DFT results

zinc-blende GaP (space group F-43m), zinc dopant on a gallium site neighboring a phosphorus vacancy, charge +2, atom: P with 1 Zn at 2.29 Å and 3 Ga at 2.34 to 2.37 Å, 2.3 Å from the defect
functional: PBEsol ΔSCF on r2SCAN geometries
remark: such values missed their lab check, which had only other elements; one k-point can split like atoms by about 0.3 eV
P 2p BE shift vs. pristine crystal: 0.27 eV

zinc-blende InP (space group F-43m), Cd on In's site next to interstitial H, charge 0, atom: P with 1 Cd at 2.48 Å and 3 In at 2.54 to 2.55 Å, 2.5 Å from the defect
functional: PBEsol ΔSCF on r2SCAN geometries
remark: such values missed their lab check, which had only other elements; one k-point can split like atoms by about 0.3 eV
P 2p BE shift vs. pristine crystal: -0.13 eV